Simulation summary

Calculations on hexagonal CdSe(11-20) on rhombohedral MgAl₂Se₄(0001) with r2SCAN+rVV10 with HSE06 band edges yield a valence band offset ΔE_v (positive if lower in MgAl₂Se₄) of -0.52 eV and a conduction band offset ΔE_c (positive if lower in MgAl₂Se₄) of -1.02 eV.
Calculations on cubic Gd₃Ga₅O₁₂(110) on tetragonal AlInAs₂(112) [zincblende (110)] with r2SCAN+rVV10 with HSE06 band edges (remark: 4f levels left out) yield a valence band offset ΔE_v (positive if lower in AlInAs₂) of -2.41 eV and a conduction band offset ΔE_c (positive if lower in AlInAs₂) of 1.39 eV.